Computed values

CN on the Si-terminated (110) surface of Mo<sub>3</sub>Si; rev-vdW-DF2; Bader net charge Q<sub>ads</sub>: -1.32 e; adsorption-induced work function change at a coverage of one adsorbate per 1.35 nm²: 0.15 eV; maximum harmonic vibrational wavenumber of the adsorbate: 1426 cm^-1
amorphous SiO<sub>2</sub> with 4.1 OH per 100 Å² of surface, bis(cyclopentadienyl)ruthenium adsorbed on a full inhibitor layer of acetic acid (bound by AcOH + OH* → C2H3O2* + H2O; 3.4 per nm²), lateral cell area: 1.45 nm²; HSE06-D3(BJ)//r2SCAN+rVV10 (remark: not checked against measurements; one patch of a glass that a learned potential made; the slab has a lower form); non-dissociative adsorption energy (negative if bound): -0.70 eV
a free-standing (001) film of 2 cation layers cut from monoclinic (P21/c) HfO2, with 2 × (O replaced by 2 F) on each face per 26 Å² cell; HSE06 on r2SCAN+rVV10 geometries (remark: this method missed its lab check; the k-mesh can miss a band edge); mean bulk-based ionization potential (IP) of the top and bottom surfaces: 10.51 eV
amorphous InGaZnO4 (cooled at 270 K/ps), Ga atom (bonded to 5 O at 1.87 to 2.01 Å), defect-free, quenched sample 8; r2SCAN with semicore states (remark: such values missed their lab check; a learned potential made the glass); NQCC C_Q for Ga-71: 14.6 MHz